Computed values

Si2H2Cl4 (P21/c), at 4 GPa by HSE06 -> calculated Eg^dir 5.616 eV
CoMn7 (Fm-3m, cubic) by SevenNet-0 (machine-learned potential) (remark: not the ground state) -> average volume per atom 10.9 A^3/atom
Mg2CuInSe4 (P1), Cm order with 46% unlike pairs by PBEsol -> average volume per atom 25.1 A^3/atom
ordered Ga0.75Al0.25As0.75Sb0.25 (R3m, rhombohedral), (0001)-plane biaxial strain: +2.4% by PBEsol -> average volume per atom 25.1 A^3/atom